Simulation summary

formula	space group	theory	result
BaSrBr2F2	P4mm, tetragonal	r2SCAN meta-GGA	volume 24 Å³ per atom
potassium copper oxide K4CuO4	I-42m, tetragonal	r2SCAN meta-GGA	formation energy -1.1 eV per atom
Sc2SbS	R-3m	GGA-PBE	volume 21 Å³ per atom
lithium germanide LiGe2	F-43m, cubic	r2SCAN meta-GGA	formation energy 0.0 eV per atom